* YBiO2Te [P21/m], on the lattice of LaBiO2Te: PBEsol optical transition energy (median) 3.697 eV
* CsAlSe2 [Immm], at 8 GPa: rMS-RPBEl optical transition energy (median) 6.855 eV
* Be2Si2PAs3 [C2]: PBEsol+D3(BJ) optical transition energy (median) 4.421 eV
* RbNiO6I [P312], at 6 GPa: r2SCAN (remark: doubtful: two programs disagree under PBEsol) optical transition energy (median) 4.577 eV
* KNiO6I [P312], -1.2% uniaxial strain along [0001]: PBEsol optical transition energy (median) 3.410 eV, total energy per atom referenced to zero strain 0.526 meV/atom, uniaxial stress (+ tensile, − compressive) -0.645 GPa
* MgZn7S7Se [P3m1], on the lattice of CdZn7S7Se: PBEsol optical transition energy (median) 6.044 eV
* CaSnO3 [R-3], +2.25% shear strain between [1-100] and [11-20]: BEEF-vdW optical transition energy (median) 8.767 eV
* 4H-tin disulfide, -1% uniaxial strain along [11-20]: HSE06+BSE optical transition energy (median) 5.516 eV
* Lu2NbVO8 [C2], at 1.5 GPa: PBEsol optical transition energy (median) 7.015 eV
* Sr2OTe [P4/nmm]: MS2 optical transition energy (median) 5.830 eV
* wurtzite-derived Mg2PN3, +1.5% uniaxial strain along [001]: LAK optical transition energy (median) 10.21 eV, total energy per atom referenced to zero strain 0.926 meV/atom, uniaxial stress (+ tensile, − compressive) 2.263 GPa
* Mg2AsN3 [Cmc2_1], +1.12% shear strain between [100] and [001]: HLE17 optical transition energy (median) 8.589 eV
* Ge3Cl2Br4 [P-3m1]: r²SCAN+rVV10 optical transition energy (median) 5.439 eV
* radium oxide (RaO) [P6_3/mmc]: PBEsol optical transition energy (median) 6.882 eV
* CsKTeF6 [P312]: PBEsol optical transition energy (median) 8.435 eV
* NiN4H6O4 [C2/m], at 6 GPa: HSE06+BSE optical transition energy (median) 7.866 eV